| formula | symmetry | method | computed offset of the absorption onset above the band gap [eV] | E_onset (direct absorption, α = 10/μm) [eV] | α_direct at λ = 589 nm [per μm] | ideal solar cell efficiency η (thickness L = 0.5 μm, direct absorption) [%] |
|---|---|---|---|---|---|---|
| CsO19P5V3 | Cm | r²SCAN+U shifted to the HSE06 gap | 0.21 | 2.68 | 0.00 | 8.6 |